Computed values

Compound, Space group, Case, Functional, Remark, Result
amorphous In-Ga-Zn oxide (In:Ga:Zn = 3:1:2), -, "Zn atom (bonded to 3 O at 1.86 to 2.18 Å), defect-free, quenched sample 3", LAK on r²SCAN geometries, such values missed their lab check; a learned potential made the glass, electric quadrupole interaction constant C_Q(⁶⁷Zn) -45.0 MHz
clean Mo(110), -, "tetrakis(dimethylamido)molybdenum adsorbed on a full inhibitor layer of (dimethylamino)trimethylsilane (bound by SiMe3(NMe2) → SiC5H14N* + ½ H2; 2.0 per nm²), less one molecule per cell,, surface cell area 1.54 nm²", r²SCAN+rVV10, not checked against measurements, ΔE_ads for the molecularly adsorbed state (negative = stable) -3.10 eV
hydrogen adatom on copper (100), -, -, transition-state theory on RPBE with r²SCAN+rVV10's prefactor, "the same calculation in r2SCAN+rVV10 missed its lab check on barriers; only a scale, as the barrier is under 3 kT", adatom hop rate per path along the easy diffusion direction at 100 °C 1.6e+11 s⁻¹; adatom hop rate per path along the easy diffusion direction at 250 °C 4.8e+11 s⁻¹; adatom hop rate per path along the easy diffusion direction at 400 °C 8.7e+11 s⁻¹
silicon, -, "pair made of a substitutional gold impurity and hydrogen in an interstitial position (Au_{Si}–Hᵢ), charge +1, C1 symmetry, local vibrational mode: the highest of 2, mainly a stretch of Au-H", RPBE at r²SCAN's lattice, -, "harmonic vibrational frequency (64-site supercell, single k-point) 1421 1/cm"
"lone cobalt atom on a free-standing one-layer 1T-HfS₂ membrane with two S vacancies, one in each face and as near each other as possible", -, -, rev-vdW-DF2 on r²SCAN+rVV10 geometries, the same calculation in r2SCAN+rVV10 missed its lab check; may not be converged, "binding energy at the most stable site, relative to the free atom (positive = bound) 5.26 eV; saddle-point energy for permeation relative to the free atom -3.62 eV; most favourable site energy, adatom on the perfect sheet taken as zero -1.28 eV; energy difference between the penetration transition state and an adatom on the pristine sheet, positive if the transition state is higher 0.36 eV"
reaction Ni(iPr-dad)2(g) + 1/2 Si2Cl6(g) + 3/2 H2(g) → NiSi(s) + 4 CH3C(CH2)NH2(g) + 2 C2H2(g) + 3 HCl(g), -, "iPr-dad: 1,4-diisopropyl-1,4-diazabutadiene", rev-vdW-DF2, "this method missed its lab check, putting depositions too far uphill", "electronic energy change of the reaction, ΔE 7.39 eV; reaction Gibbs energy at 200 °C with all gaseous species at partial pressures of 1 bar 1.90 eV; reaction Gibbs energy at 300 °C with all gaseous species at partial pressures of 1 bar 0.83 eV; reaction Gibbs energy at 400 °C with all gaseous species at partial pressures of 1 bar -0.23 eV"
orthorhombic Pbca (antipolar) HfO₂ doped with Al at a 6.25% cation-site fraction and O-deficient through 1.56% compensating and 1.56% uncompensated O-site vacancies, -, "fully relaxed Hf₃₀Al₂O₆₂ supercell, one special quasi-random structure", PBEsol, not checked against measurements, minimum pseudocubic lattice parameter 4.980 Å; intermediate edge length of the pseudocubic cell 5.013 Å; maximum pseudocubic lattice parameter 5.185 Å
indium(III) phosphide, -, "indium vacancy (V_{In}), net spin moment: 1 μB for charge -2, 0 μB for charge -3", r²SCAN, "from an extrapolated curve; such barriers missed their lab check, and real ones can be far lower", "non-radiative electron-capture barrier by Marcus theory, starting from charge state -2 0.01 eV; ΔEb for h⁺ capture (Marcus), initial charge state -3 0.23 eV"
phenol adsorbed on a free monolayer of MoS2, -, "not dissociated, surface concentration 0.72E14 cm-2", r²SCAN+rVV10, -, smallest interatomic distance between non-bonded adsorbate C and surface S atoms 3.42 Å
SrTiO₃–LaScO₃ perovskite superlattice with (111) orientation, -, "2/2 cation monolayers per period, unstressed, P1 phase, a ≤ b ≤ c in pseudocubic notation", r²SCAN+rVV10, "this method missed its lab check; the cell is polar, so this may be a frozen ferroelectric's response; omits the quantum motion that keeps real SrTiO3 non-polar", soft-mode frequency along the a axis 152 1/cm; soft-mode frequency ωs in the b direction 153 1/cm; soft TO mode frequency for E ∥ c 222 1/cm; relative contribution of the soft mode to the lattice dielectric constant along a 0.11; proportion of the ionic dielectric response along b arising from the soft phonon 0.08; soft-mode fraction of the ionic dielectric constant along c 0.14
molybdenum disilicide, I4/mmm, aluminum in an interstitial position (Alᵢ), r²SCAN, not checked against measurements; may not be converged with the cell's size; it pushes an atom of Si off its site, solution energy of Al relative to bulk Al 4.99 eV
"a single Rh adatom at a B step (with a triangular microfacet), with Co in every second site of its edge, of Rh(111)", -, -, PBEsol, the same calculation in r2SCAN+rVV10 missed its lab check on metal adatoms; the added element's arrangement is assumed, "adatom binding energy at the foot of the step, relative to the free atom (negative if bound) -5.971 eV"
clean Ru(0001), -, "(ethylcyclopentadienyl)(pyrrolyl)ruthenium adsorbed on a full inhibitor layer of acetic acid (bound by AcOH → C2H3O2* + ½ H2; 7.6 per nm²), surface cell area 1.57 nm²", r²SCAN+rVV10, not checked against measurements, ΔE_ads for the molecularly adsorbed state (negative = stable) -0.55 eV
4H-silicon carbide, P6₃mc, "pair made of a carbon self-interstitial and a carbon self-interstitial (Cᵢ–Cᵢ), 4H polytype, charge +1, spin 1/2, about Cs symmetry, nucleus: Si with 4 C at 1.81 to 1.86 Å, 2.68 Å from the atom with the most spin", r²SCAN on HSE06 geometries, -, Voronoi spin population of the atom 0.076 electrons
rearranged hydroxyl-terminated (OH) hexagonal La₂O₃(0001) slab in which Cl atoms replace 10.0 OH groups per nm², -, 1.20 nm² supercell, r²SCAN+rVV10, "a rebuilt layer, which a real surface needn't reach; from a provisional projection", average ICOHP of uncleaved lanthanum–oxygen back bonds before the surface is modified (raised surface La with 4 added Cl attached) -3.00 eV; mean ICOHP per surviving La–O back bond on the modified surface (lifted surface La bonded to 4 of the added Cl atoms) -5.01 eV
molybdenum mononitride, Pnma, "Ruᵢ migration, setting with b shortest and a longest", r²SCAN, "not checked against measurements; the perfect host can distort, which makes this less sure", "diffusion barrier along [010] 2.53 eV; Em in the (001) plane 2.67 eV; 3D migration barrier 2.75 eV; solution energy at the highest saddle point, relative to bulk Ru 9.88 eV"